DFT results

With DFT (r2SCAN), we obtain for ordered Ge0.75Si0.25O2 (P3221) a refractive indices for light polarised (across c) of 1.662 and a refractive indices for light polarised (along c) of 1.684.
Calculations on Cu6TaVS8 (P-4m2) with DFT (r2SCAN) yield a refractive indices for light polarised (across c) of 2.507 and a refractive indices for light polarised (along c) of 2.511.
Calculations on Rb2HgSnTe4 (I-42m) with DFT (r2SCAN) yield a refractive indices for light polarised (across c) of 2.530 and a refractive indices for light polarised (along c) of 3.106.
Calculations on AgCuAl2Te4 (I-4) with DFT (r2SCAN) yield a refractive indices for light polarised (across c) of 2.863 and a refractive indices for light polarised (along c) of 2.848.
Calculations on CaB2C6 (Fmm2) with DFT (r2SCAN) yield a refractive indices for light polarised (along a) of 3.740, a refractive indices for light polarised (along b) of 1.876 and a refractive indices for light polarised (along c) of 3.587.
Calculations on La2AgCuO2S2 (P-4m2) with DFT (r2SCAN) yield a refractive indices for light polarised (across c) of 2.568 and a refractive indices for light polarised (along c) of 2.442.
With DFT (r2SCAN), we obtain for ordered Hg0.5Zn0.5S (Pmn21) a refractive indices for light polarised (along a) of 2.635, a refractive indices for light polarised (along b) of 2.713 and a refractive indices for light polarised (along c) of 2.642.
Calculations on W2MoSe6 (P-6m2) with r2SCAN and r2SCAN+rVV10 yield a refractive indices for light polarised (across c) of 3.803 and a refractive indices for light polarised (along c) of 2.368.